DFT results

compound  space group  method  remark  net magnetic moment μ [Bohr magnetons per atom]
Nb$_{4}$O$_{5}$  P4$_{2}$/nmc, #137  r2SCAN meta-GGA  -  0.00
BaB$_{2}$O$_{4}$  P2$_{1}$2$_{1}$2$_{1}$, #19  r2SCAN meta-GGA  -  0.00
ZnCdMg$_{4}$N$_{4}$  R-3m, #166  r2SCAN meta-GGA  -  0.00
Cu$_{2}$SO$_{4}$  Fddd, #70  DFT (PBE)  -  0.00
Hf7Ti3O20  P-1  HSE06 hybrid DFT  -  0.00
SnFeMg$_{2}$O$_{6}$  R3, #146  r²SCAN+U  the magnetic order is undecided  0.40
TiCoK$_{2}$O$_{4}$  C2/m, #12  r²SCAN+U  -  0.00
TiHfPb$_{2}$O$_{6}$  Cm, #8  HSE06 hybrid DFT  -  0.00
Li2CoS2  P42/nmc  r²SCAN+rVV10  -  0.00
SnZr$_{6}$BAs  P-6, #174  r2SCAN meta-GGA  -  0.00
ThAl$_{2}$CaO$_{6}$  Imm2, #44  HSE06 hybrid DFT  -  0.00
CsTaAs2  C2/c  r²SCAN+rVV10  -  0.00